{"formula": "rutile TiO2 supercell (8 formula units) containing 1 oxygen vacancy and 2 Al substituting for Ti", "case": "lowest-energy config. found, (001) film, ε_biaxial = 0%, SG Cm", "xc": "r2SCAN+rVV10", "remark": "not checked against measurements", "average Al–ligand bond length [Å]": 1.873, "smallest nearest-neighbor distance around Al [Å]": 1.781, "CN_eff(Al)": 5.4, "maximum atomic displacement of Al relative to its ideal position [Å]": 0.29, "average Ti–ligand bond length [Å]": 1.927, "smallest nearest-neighbor distance around Ti [Å]": 1.750}
{"formula": "180° polarization domain wall on (11-20) in wurtzite-structure Al0.583Ga0.417N", "case": "armchair IDB, one random alloy configuration, 240 sites", "xc": "r2SCAN+rVV10", "average aluminum bond length within a domain [Å]": 1.891, "average gallium bond length within a domain [Å]": 1.942, "d_mean(Al) at the domain wall [Å]": 1.884, "d_mean(Ga) at the domain wall [Å]": 1.937}